Compound, System, Method, Remark, Result
wurtzite GaN, "zirconium at the gallium position, net charge +1 e", DFT (r2SCAN), -, off-centre shift of zirconium relative to the lattice site 0.05 Å
clean NiSi(010) surface (indexed in Pnma with b as the shortest axis), "C atom (bonded to 2 C and O, and to Ni of the surface) of intact adsorbed acetylacetone (enol), adsorbed at a surface density of 0.89 × 10¹⁴ per cm²", PBEsol ΔSCF on r2SCAN+rVV10 geometries, "its lab check passed, but had no case like this; the thin slab distorts; the surface is metastable, as it has a lower form", Fermi-referenced C 1s XPS binding energy calibrated to a single measured peak 286.28 eV
amorphous InGaZnO4, "Zn atom (bonded to 4 O; 3.40 Å from the defect) at an O vacancy holding two H (charge +2; as one H on metal and a hydroxyl; the missing O was bonded to 2 Ga and 1 Zn; nearest metals Ga at 1.8 Å, Ga at 1.9 Å, Zn at 2.5 Å, Zn at 3.9 Å and Ga at 3.9 Å)", DFT (r2SCAN), such values missed their lab check; a learned potential made the glass, ⁶⁷Zn quadrupolar coupling constant C_Q 22.7 MHz; asymmetry parameter η of the electric field gradient tensor 0.16
Si(111) with one H on each top Si atom, "etch step (*Si)SiH2F → *SiF + SiH2(g) (SiH2 leaving), 1.15 nm² supercell", ωB97M-V//r2SCAN+rVV10, r2SCAN+rVV10 missed its lab check on barriers; a structure isn't fully relaxed; the products lie above the transition state; the saddle covers only part of the step, "overall energy barrier, desorption included (largest energy rise from any state to any later state) 2.81 eV"
reaction MoH2Cp2* + O* → MoH2(cyclo[CCHCHCHCH])(Cp)* + OH* on Mo(110), -, harmonic transition-state theory on rev-vdW-DF2, this method missed its lab check on barriers, "log10 kb (s⁻¹ per site, unit coverages) at 300 °C 1.3"
unsupported 5-cation-layer ZrO2 (101) slab cleaved from the tetragonal P42/nmc phase, "indices in the a, b, c = 3.6, 3.6, 5.2 Å setting, adsorbate-free", r2SCAN+rVV10, this method missed its lab check, "relative change in interlayer spacing from the bulk value for cation layers 1 and 2 (layer 1 at the surface, mean of the two faces) -1.8 %; relative change in interlayer spacing from the bulk value for cation layers 2 and 3 (layer 1 at the surface, mean of the two faces) -0.3 %"
amorphous oxide of In and Zn in the atomic ratio 2:1, "O atom (neighbours Zn at 2.05 Å (which has 4 O), In at 2.10 Å (5 O), In at 2.30 Å (6 O), In at 2.35 Å (6 O); 3.59 Å from the defect) at interstitial H (charge -1; as H on metal; nearest metals Zn at 1.6 Å, Zn at 1.7 Å, In at 3.0 Å, Zn at 3.3 Å and In at 3.4 Å)", LAK on r2SCAN geometries, such values missed their lab check; a learned potential made the glass; usually not the lowest form at this charge, ¹⁷O quadrupole coupling constant (C_Q) -4.17 MHz; asymmetry parameter η of the electric field gradient tensor 0.46
the aqueous cleavage of the Si-O bond of Si(OCH2CH3)3-OCH2CH3 by water, "3 further explicit waters, in pure water, associative path", ωB97M-V/C-PCM//B3LYP-D4, this method missed its lab check, "G(reactant complex) − G(separated reactants) at 25 °C 19.3 kJ mol⁻¹; G(TS1) − ΣG(isolated reactants) at 25 °C (Si–O bond formation and 3 H transfers) 109.9 kJ mol⁻¹; Gibbs energy change from the separated reactants to the first intermediate (adduct) at 25 °C 56.5 kJ mol⁻¹; second-intermediate free energy referenced to the free reactants (adduct, 25 °C) 114.5 kJ mol⁻¹; relative free energy of the product complex (PC) at 25 °C, with the sum of the isolated reactants set to zero 8.2 kJ mol⁻¹"